Computed values

Formula & Symmetry & Theory & Remark & Result \\
\hline
Ba2CaTaSe6 & C2/m & DFT-r2SCAN & - & electronic density of states near the Fermi level (within about 0.2 eV) 0.473 states/eV per atom \\
HfNb$_5$ & C2/m, no. 12 & DFT-r2SCAN & - & electronic density of states near the Fermi level (within about 0.2 eV) 1.442 states/eV per atom \\
Cu$_6$PdZn & P4/mmm, no. 123 & vdW-DF3-opt1 & - & electronic density of states near the Fermi level (within about 0.2 eV) 0.300 states/eV per atom \\
CHf$_2$N$_2$V & Imm2, no. 44 & DFT-PBEsol & not the ground state; doubtful & electronic density of states near the Fermi level (within about 0.2 eV) 0.480 states/eV per atom; Hill shear modulus 170.4 GPa; Hill-averaged Young's modulus 421.9 GPa; isotropically averaged Drude plasma energy 4.724 eV; product of resistivity and electron mean free path, averaged over directions 10.33 10⁻¹⁶ Ω m²; isotropic Poisson ratio (VRH) 0.238 \\